tetragonal barium tungsten oxide (-0.75% (001) biaxial strain) was studied in HSE06@PBE, where its computed smallest valence-to-conduction band gap at the same k-point equals 6.570 eV.

Within r²SCAN+rVV10, NbWS$_5$ (niobium tungsten sulfide) (P2$_1$/m) is found to have a ΔH$_f$ of -0.96 eV atom⁻¹.

HfGeS$_4$ (I4$_1$/a) was studied in evGW0@r²SCAN, where its computed bandgap energy equals 1.15 eV.

Within PBEsol+D3(BJ), Ga3AlP2As2 (Fmm2) (+0.5% biaxial strain in the (100) plane) is found to have a computed smallest valence-to-conduction band gap at the same k-point of 1.246 eV.

AuAlS$_2$ (gold aluminum sulfide) (P4$_2$/m) was studied in HSE06, where its computed smallest valence-to-conduction band gap at the same k-point equals 4.789 eV, its arithmetic mean of the Voigt and Reuss shear moduli equals 6.04 GPa, its modulus of elasticity (Hill average) equals 14.45 GPa, its elastic modulus C$_{11}$ equals 13.43 GPa, its elastic modulus C$_{12}$ equals -3.78 GPa and its elastic modulus C$_{13}$ equals 4.69 GPa.

Within r2SCAN, CdHg$_2$Se$_3$ (cadmium mercury selenide) (F222) is found to have a computed bandgap energy of 0.00 eV.

WAl$_4$ intermetallic (I4/m) was studied in WC, where its density of states within about 0.2 eV of the Fermi energy equals 0.509 states/eV per atom.

Within SOGGA, Ag2SnSSe2 (Cmc21) (+1.12% shear strain between [010] and [100]) is found to have an elastic strain energy of 0.119 meV per atom and a shear component of the stress tensor of 0.134 GPa.

Within HSE06, La2Rh4FeAs3 (P-4m2) is found to have a computed bandgap energy of 0.00 eV.

Cs$_2$AuBi intermetallic (Cmcm) (biaxially strained by +3% in the (100) plane, cell otherwise fixed) was studied in HSE06, where its computed bandgap energy equals 1.09 eV.

Sn$_2$TaS$_2$Se$_4$ (Cm) was studied in LDA, where its mean atomic volume equals 23.8 A^3/atom.

Within PBEsol, Cd$_5$ZnS$_2$Te$_4$ (P3m1) is found to have a B$_0$ of 47 GPa.